With band alignment in G0W0 (on r²SCAN's bands), we obtain for the (001) surface plane of F2 Ga4 O5 [C2/m, No. 12] a G₀W₀ ionisation potential (IP) of 11.78 eV and an EA (G0W0, most stable surface) of 6.56 eV.

Calculations on the (001) surface plane of Ca1 Cd2 Cl1 H1 Hg2 O5 [C2/m, No. 12] with band alignment in G0W0 (on r²SCAN's bands) yield a G₀W₀ ionisation potential (IP) of 9.94 eV and an EA (G0W0, most stable surface) of 7.19 eV.

With band alignment in G0W0 (on r²SCAN's bands), we obtain for the (001) surface plane of Al8 Fr1 Li3 Sb4 Te8 [I-4m2, No. 119] a G₀W₀ ionisation potential (IP) of 2.63 eV and an EA (G0W0, most stable surface) of 0.32 eV.

Calculations on the (100) surface plane of Bi1 F13 O3 Zn7 [P2_1, No. 4] with band alignment in G0W0 (on r²SCAN's bands) (remark: about 0.3 eV less on a face of like energy; a learned potential puts a cut that couldn't be used 0.06 J/m² lower) yield a G₀W₀ ionisation potential (IP) of 9.87 eV and an EA (G0W0, most stable surface) of 7.41 eV.

With band alignment in G0W0 (on r²SCAN's bands), we obtain for the (001) surface plane of gallium(II) oxide [Pbca, No. 61] (remark: about 0.5 eV more on a face of like energy) a G₀W₀ ionisation potential (IP) of 7.15 eV and an EA (G0W0, most stable surface) of 3.54 eV.

With band alignment in G0W0 (on r²SCAN's bands), we obtain for the (001) surface plane of Cr1 O15 Re2 Ta2 [P-1, No. 2] (remark: the crystal distorts in a learned potential) a G₀W₀ ionisation potential (IP) of 9.80 eV and an EA (G0W0, most stable surface) of 7.23 eV.

Calculations on the (010) surface plane of Bi1 Li4 O12 Sb1 Ta2 [Pc, No. 7] with band alignment in G0W0 (on r²SCAN's bands) (remark: a learned potential puts a cut that couldn't be used 0.31 J/m² lower) yield a G₀W₀ ionisation potential (IP) of 9.09 eV and an EA (G0W0, most stable surface) of 6.01 eV.

With band alignment in G0W0 (on r²SCAN's bands), we obtain for the (10-12) surface of ZnGaIO6 [P321] (remark: a learned potential puts a cut that couldn't be used 0.22 J/m² lower) a G₀W₀ ionisation potential (IP) of 9.53 eV and an EA (G0W0, most stable surface) of 5.52 eV.

With band alignment in G0W0 (on r²SCAN's bands), we obtain for the (11-20) surface plane of Fr3 Sb1 Te3 [R3m, No. 160] (remark: about 1.4 eV more on a face of like energy) a G₀W₀ ionisation potential (IP) of 3.81 eV and an EA (G0W0, most stable surface) of 1.25 eV.

With band alignment in G0W0 (on r²SCAN's bands), we obtain for the (100) surface plane of B4 C4 Li2 Mg1 [P2_1/m, No. 11] a G₀W₀ ionisation potential (IP) of 2.69 eV and an EA (G0W0, most stable surface) of 1.23 eV.

With band alignment in G0W0 (on r²SCAN's bands), we obtain for the (001) surface plane of Ca1 Cs4 Na3 Sb1 Te3 [P4/nmm, No. 129] a G₀W₀ ionisation potential (IP) of 3.47 eV and an EA (G0W0, most stable surface) of 0.53 eV.

With G0W0 from r²SCAN, with the vacuum from r²SCAN, we obtain for the (010) surface of K2MgO2 [Ibam] a G₀W₀ ionisation potential (IP) of 4.60 eV and an EA (G0W0) of -0.79 eV.

Calculations on the (100) surface plane of Bi1 F2 Ga3 O6 [Cmmm, No. 65] with band alignment in G0W0 (on r²SCAN's bands) yield a G₀W₀ ionisation potential (IP) of 9.23 eV and an EA (G0W0, most stable surface) of 6.78 eV.

With G0W0 from r²SCAN, with the vacuum from r²SCAN, we obtain for the (10-10) surface plane of F2 Tl1 [P6_3mc, No. 186] (remark: about 0.7 eV less on a face of like energy; the crystal distorts in a learned potential) a G₀W₀ ionisation potential (IP) of 8.35 eV and an EA (G0W0) of 4.69 eV.

With band alignment in G0W0 (on r²SCAN's bands), we obtain for the (0001) surface plane of O15 P4 Sb2 [P-3, No. 147] a G₀W₀ ionisation potential (IP) of 12.07 eV and an EA (G0W0, most stable surface) of 7.14 eV.

With band alignment in G0W0 (on r²SCAN's bands), we obtain for the (010) surface of α-GaO(OH) [Pnma] a G₀W₀ ionisation potential (IP) of 9.43 eV and an EA (G0W0, most stable surface) of 2.99 eV.